Formula  Space group  Theory  Remark  Result  lab value
CaLa₅N₆  #12  HSE06 hybrid DFT  -  computed band gap 0.00 eV  -
Cd4TeSe3  R3m  r²SCAN+rVV10  -  electrons per atom (filled shells, Se 4p) 5.2; band centre from the valence band top (filled shells, Se 4p) -2.58 eV  -
CaP₂Pd₂Sr  #164  r2SCAN meta-GGA  metallic, and in good metals electrons carry most of the heat  bulk over shear modulus 2.28; longitudinal sound speed 5.01 km/s; transverse sound speed 2.63 km/s; mean sound speed 2.95 km/s; Debye temperature 318 K; minimum lattice thermal conductivity 0.75 W/(m K)  -
ZrRhAg2  I4/mmm  r2SCAN meta-GGA  -  field gradient Vzz (Ag) -2.05 ×10²¹ V/m²; field gradient's asymmetry (Ag) 0.00  -
copper(II) phosphate  #146  r2SCAN meta-GGA  -  mean electron mass 28.00 m_e  -
Ir₅VZr₆  #65  r2SCAN meta-GGA  -  resistivity times mean free path along worst axis 18.6 ×10⁻¹⁶ Ω m²  -
F₁₂GaNa₆  #148  r2SCAN meta-GGA  -  net moment 0.16 μB/atom  -
YBe13  Fm-3c  r2SCAN meta-GGA  -  shear modulus 132 GPa; Young's modulus 285 GPa; Poisson ratio 0.08; density 2.59 g/cm³; hydrostatic bulk modulus 113 GPa; universal anisotropy index 0.03  density 2.56 g/cm³
Ba₂LaO₆Os  #12  HSE06 hybrid DFT  -  computed band gap 2.11 eV  -
Ag₂S₃Sb  #44  r²SCAN+rVV10  -  volume 22.9 Å³/atom  -
Ni₅PtSn₂  #139  r2SCAN meta-GGA  -  states at the Fermi level 0.43 per eV per atom  -
neodymium tantalate  #14  HSE06 hybrid DFT  4f levels left out  computed band gap 5.21 eV  -
Y₃Zn₂  #123  r2SCAN meta-GGA  -  plasma frequency 2.57 eV; rms Fermi velocity 2.47 ×10⁵ m/s; resistivity times mean free path 20.9 ×10⁻¹⁶ Ω m²; lowest plasma frequency 1.52 eV; highest plasma frequency 2.96 eV; resistivity times mean free path along best axis 16.5 ×10⁻¹⁶ Ω m²  -
As₃Rh₆SiSr  #187  r2SCAN meta-GGA  -  interband ε2 (0.5 eV) 45; interband ε2 (0.75 eV) 33; interband ε2 (1 eV) 21; interband ε2 (1.25 eV) 21; interband ε2 (1.5 eV) 25; interband ε2 (2 eV) 21  -
FeNaS₃Ti  #11  r²SCAN shifted to the HSE06 gap  -  computed onset above band gap 0.12 eV; onset of direct absorption at 10 per μm 1.70 eV; direct absorption at 589 nm 22 per μm; efficiency of an ideal solar cell 0.5 μm thick by direct absorption 27.5 %  -
Cu6SnO8  Fm-3m  r²SCAN+U  -  nearest neighbours (Cu–O) 1.92 Å; nearest neighbours (Sn–O) 2.21 Å  -